{"formula": "hydrogen loss from adsorbed CH3CH2OH (CH3CH2OH* → CH3CHOH* + H*) on the Ru(0001) slab carrying 1.9 preadsorbed C5H4Me groups per nm²", "case": "1.59 nm² cell", "xc": "rev-vdW-DF2", "remark": "this method missed its lab check on clean surfaces' barriers; any barrier to entering the layer is left out", "Ea,app (from the gas-phase reactant) [eV]": 0.15}
{"formula": "reaction MoO2(acac)2* → MoO2(acac)* + acac* on Mo(110) precovered with 9.1 NH per nm²", "case": "1.75 nm² cell, acac: acetylacetonate", "xc": "RPBE//rev-vdW-DF2", "remark": "the layer has a lower arrangement that the search missed; the barrier may be too high, as the path starts above the reactants' lowest state; the layer rearranges into a higher form than its reference, and a lower one may exist; any barrier to entering the layer is left out; only an estimate, as no saddle converged", "Ea,app (from the gas-phase reactant) [eV]": 1.34}
{"formula": "reaction Ir(cod)(Cp)* → Ir(cyclo[CCHCHCHCH])(cod)* + H* on Ir(111) precovered with 5.6 CO per nm²", "case": "1.61 nm² cell, cod: 1,5-cyclooctadiene", "xc": "r²SCAN+rVV10//rev-vdW-DF2", "remark": "the same calculation in rev-vdW-DF2 missed its lab check on clean surfaces' barriers; the barrier may be too low, as DFT didn't follow the whole path; any barrier to entering the layer is left out; the top lies below the separated reactants or products", "Ea,app (from the gas-phase reactant) [eV]": -1.55}
{"formula": "the reaction Rh(cod)(Cp)* → Rh(cod)* + (Cp)* on Rh(111) precovered with 7.6 CO per nm²", "case": "1.57 nm² cell, cod: 1,5-cyclooctadiene", "xc": "RPBE//rev-vdW-DF2", "remark": "the path may rise further; any barrier to entering the layer is left out; only an estimate, as no saddle converged", "Ea,app (from the gas-phase reactant) [eV]": 0.55}